Computed values

Q: What does harmonic transition-state theory on rev-vdW-DF2 give for the elementary step SiH2Cl2(ads) → SiH2Cl(ads) + Cl(ads) on CH2CHCH2-precovered (2.9 nm⁻²) δ-Ni2Si(100) with Ni termination, indexed in the b < a < c setting (periodic surface cell of 1.05 square nanometres) (remark: this method missed its lab check on clean surfaces' barriers; the layer rearranges into a higher form than its reference, and a lower one may exist)?
A: The log10 of the rate constant of the forward reaction in s⁻¹ at 200 °C is 2.2, the log10 of the rate constant of the forward reaction in s⁻¹ at 300 °C is 4.1, the log10 of the rate constant of the forward reaction in s⁻¹ at 400 °C is 5.4, the log10 of the reverse rate coefficient in s⁻¹ per surface site at 300 °C, for unit coverages of the reacting species is 2.6 and the base-10 logarithm of the reaction probability per incident gas molecule at 300 °C, if not blocked by the layer is -1.8.

Task: estimate the harmonic transition-state theory on optB88-vdW//rev-vdW-DF2 result for the surface reaction SiFN(CH3)2_ads → SiN(CH3)2_ads + F_ads on C54-type TiSi2(131) terminated by both Si and Ti atoms (axis convention a < b < c) (remark: the same calculation in rev-vdW-DF2 missed its lab check on barriers).
Answer: log10 of the rate constant of the forward reaction in s⁻¹ at 200 °C 11.6, log10 of the rate constant of the forward reaction in s⁻¹ at 300 °C 11.8, log10 of the rate constant of the forward reaction in s⁻¹ at 400 °C 12.0 and log10 of the reverse rate coefficient in s⁻¹ per surface site at 300 °C, for unit coverages of the reacting species 5.7

Task: estimate the harmonic transition-state theory on rev-vdW-DF2 result for the reaction AlClI2* → AlI2* + Cl* on Al/Cu-terminated η2-CuAl(001) (axes b < c < a) (remark: this method missed its lab check on barriers).
Answer: log10 of the rate constant of the forward reaction in s⁻¹ at 200 °C 9.7, log10 of the rate constant of the forward reaction in s⁻¹ at 300 °C 10.2, log10 of the rate constant of the forward reaction in s⁻¹ at 400 °C 10.6, log10 of the reverse rate coefficient in s⁻¹ per surface site at 300 °C, for unit coverages of the reacting species 10.4 and log10 of the probability of reaction per surface impingement from the gas at 300 °C 0.0

Q: What does harmonic transition-state theory on optB88-vdW//rev-vdW-DF2 give for the decomposition of surface-bound NHN to surface-bound NH and nitrogen adatom on Rh(100) (remark: the same calculation in rev-vdW-DF2 missed its lab check on barriers)?
A: The log10 of the rate constant of the forward reaction in s⁻¹ at 200 °C is 5.3, the log10 of the rate constant of the forward reaction in s⁻¹ at 300 °C is 6.7, the log10 of the rate constant of the forward reaction in s⁻¹ at 400 °C is 7.7 and the log10 of the reverse rate coefficient in s⁻¹ per surface site at 300 °C, for unit coverages of the reacting species is -2.2.

Q: What does harmonic transition-state theory on RPBE//rev-vdW-DF2 give for the reaction Mo((CH3)3CN)2Cl* + Al(CH3)3Cl* → Mo((CH3)3CN)2(CH3)Cl* + Al(CH3)2Cl* on Mo(110) (remark: a pose with a barely broken bond is lower; the path may rise further; a lower minimum lies just before the saddle; only an estimate, as no saddle converged; further bonds break past the saddle)?
A: The log10 of the forward rate constant in s⁻¹ at 200 °C, per site at unit coverages is -0.5, the log10 of the forward rate constant in s⁻¹ at 300 °C, per site at unit coverages is 1.4 and the log10 of the forward rate constant in s⁻¹ at 400 °C, per site at unit coverages is 2.7.

Q: What does harmonic transition-state theory on optB88-vdW//rev-vdW-DF2 give for CHCHCCHO* + O* → CHCHCCO* + OH* on Ir(100) (remark: the same calculation in rev-vdW-DF2 missed its lab check on barriers)?
A: The log10 of the forward rate constant in s⁻¹ at 200 °C, per site at unit coverages is 0.1, the log10 of the forward rate constant in s⁻¹ at 300 °C, per site at unit coverages is 2.5, the log10 of the forward rate constant in s⁻¹ at 400 °C, per site at unit coverages is 4.3 and the log10 of the reverse rate coefficient in s⁻¹ per surface site at 300 °C, for unit coverages of the reacting species is 2.0.

Task: estimate the harmonic transition-state theory on optB88-vdW//rev-vdW-DF2 result for the reaction Al(CH3CH(CH2)CH3)(EtCp)* → Al(EtCp)* + CH3CH(CH2)CH3* on Al/Ir-terminated IrAl(110) (remark: the same calculation in rev-vdW-DF2 missed its lab check on barriers; an adsorbate's ring lies on the surface, and has nearly left its metal; a much lower path may exist).
Answer: log10 of the rate constant of the forward reaction in s⁻¹ at 200 °C -0.9, log10 of the rate constant of the forward reaction in s⁻¹ at 300 °C 1.8 and log10 of the rate constant of the forward reaction in s⁻¹ at 400 °C 3.6

Task: estimate the harmonic transition-state theory on optB88-vdW//rev-vdW-DF2 result for the reaction Rh(CH2CHCH2)(CO)2* → Rh(CH2CHCH2)(CO)* + CO* on Si-terminated MnP-type RhSi(011) (axes b < a < c) precovered with 20.2 Rh per nm² (1.58 nm² cell) (remark: the same calculation in rev-vdW-DF2 missed its lab check on clean surfaces' barriers; an adsorbed state may be short-lived; it may split as it lands; the surface itself rearranges; may be too fast, as any rise to the separated fragments isn't counted).
Answer: log10 of the rate constant of the forward reaction in s⁻¹ at 200 °C 12.5, log10 of the rate constant of the forward reaction in s⁻¹ at 300 °C 12.7 and log10 of the rate constant of the forward reaction in s⁻¹ at 400 °C 12.9

Q: What does harmonic transition-state theory on optB88-vdW//rev-vdW-DF2 give for the reaction SiH3Cl* → SiH3* + Cl* on Si-terminated CoSi2(111) precovered with 9.9 Cl per nm² (1.12 nm² cell) (remark: the same calculation in rev-vdW-DF2 missed its lab check on clean surfaces' barriers; the surface itself rearranges; the layer has a lower arrangement that the search missed; the saddle has no imaginary mode on a rigid slab; the layer rearranges into a higher form than its reference, and a lower one may exist; may include a further rebuilding of the surface; DFT didn't follow the whole path)?
A: The log10 of the rate constant of the forward reaction in s⁻¹ at 200 °C is -33.3, the log10 of the rate constant of the forward reaction in s⁻¹ at 300 °C is -25.8 and the log10 of the rate constant of the forward reaction in s⁻¹ at 400 °C is -20.5.

Q: What does harmonic transition-state theory on optB88-vdW//rev-vdW-DF2 give for the TaF5* + Al* → TaF4* + AlF* step on Al-terminated Al3Ta(110) bearing an Al precoverage of 17.2 atoms per nm² (periodic surface cell of 1.4 square nanometres) (remark: the same calculation in rev-vdW-DF2 missed its lab check on clean surfaces' barriers; the barrier may be too low, as DFT didn't follow the whole path; a lower minimum lies just before the saddle; DFT didn't follow the whole path; may be too fast, as any rise to the separated fragments isn't counted)?
A: The log10 of the forward rate constant in s⁻¹ at 200 °C, per site at unit coverages is 8.8, the log10 of the forward rate constant in s⁻¹ at 300 °C, per site at unit coverages is 9.3 and the log10 of the forward rate constant in s⁻¹ at 400 °C, per site at unit coverages is 9.7.

Q: What does harmonic transition-state theory on RPBE//rev-vdW-DF2 give for RhCl3* → RhCl2* + Cl* on Al/Rh-terminated RhAl(110) with 7.9 preadsorbed CH3 per nm² (periodic surface cell of 1.01 square nanometres) (remark: an adsorbed state may be short-lived; may be too fast, as any rise to the separated fragments isn't counted; the reactant is unbound in this method, so this means little)?
A: The log10 of the rate constant of the forward reaction in s⁻¹ at 200 °C is 10.0, the log10 of the rate constant of the forward reaction in s⁻¹ at 300 °C is 10.5 and the log10 of the rate constant of the forward reaction in s⁻¹ at 400 °C is 10.8.

Task: estimate the harmonic transition-state theory on rev-vdW-DF2 result for the reaction Ti(N(CH3)2)2(HCl)N* → Ti(N(CH3)2)2N* + HCl* on N/Ti-terminated TiN(100) (remark: this method missed its lab check on barriers; only an estimate, as no saddle converged; a reactant or product has no intact minimum).
Answer: log10 of the rate constant of the forward reaction in s⁻¹ at 200 °C 5.7, log10 of the rate constant of the forward reaction in s⁻¹ at 300 °C 6.7 and log10 of the rate constant of the forward reaction in s⁻¹ at 400 °C 7.4

Q: What does harmonic transition-state theory on r²SCAN+rVV10//rev-vdW-DF2 give for the reaction ScBr3* + Si* → ScBr2* + SiBr* on Sc/Si-terminated ScSi(010) (axes c < a < b) (remark: the same calculation in rev-vdW-DF2 missed its lab check on barriers)?
A: The log10 of the forward rate constant in s⁻¹ at 200 °C, per site at unit coverages is -7.3, the log10 of the forward rate constant in s⁻¹ at 300 °C, per site at unit coverages is -3.8 and the log10 of the forward rate constant in s⁻¹ at 400 °C, per site at unit coverages is -1.3.

Task: estimate the harmonic transition-state theory on r²SCAN+rVV10//rev-vdW-DF2 result for the reaction Ru(CH2CHCHCH2)(PhEt)* → Ru(CH2CHCHCH)(PhEt)* + H* on Ru(0001) precovered with 7.5 CO per nm² (1.59 nm² cell, PhEt: ethylbenzene) (remark: the same calculation in rev-vdW-DF2 missed its lab check on clean surfaces' barriers; an adsorbate's ring lies on the surface, and has nearly left its metal; an adsorbed state may be short-lived; may be too fast, as any rise to the separated fragments isn't counted).
Answer: log10 of the rate constant of the forward reaction in s⁻¹ at 200 °C 10.0, log10 of the rate constant of the forward reaction in s⁻¹ at 300 °C 10.7 and log10 of the rate constant of the forward reaction in s⁻¹ at 400 °C 11.2

Q: What does harmonic transition-state theory on RPBE//rev-vdW-DF2 give for *CH3CCH2N(CH3)CH3 → *N(CH3)2 + *CH3CCH2 on the Al-terminated (100) facet of NiAl?
A: The log10 of the rate constant of the forward reaction in s⁻¹ at 200 °C is 9.5, the log10 of the rate constant of the forward reaction in s⁻¹ at 300 °C is 10.6, the log10 of the rate constant of the forward reaction in s⁻¹ at 400 °C is 11.3 and the log10 of the reverse rate coefficient in s⁻¹ per surface site at 300 °C, for unit coverages of the reacting species is 1.0.

Task: estimate the harmonic transition-state theory on rev-vdW-DF2 result for the reaction Al(N(CH3)2)3* + ZrF4* → Al(N(CH3)2)3F* + ZrF3* on Al-terminated D023-ZrAl3(110) (remark: this method missed its lab check on barriers).
Answer: log10 of the forward rate constant in s⁻¹ at 200 °C, per site at unit coverages -3.1, log10 of the forward rate constant in s⁻¹ at 300 °C, per site at unit coverages -0.1, log10 of the forward rate constant in s⁻¹ at 400 °C, per site at unit coverages 2.0 and log10 of the reverse rate coefficient in s⁻¹ per surface site at 300 °C, for unit coverages of the reacting species 8.7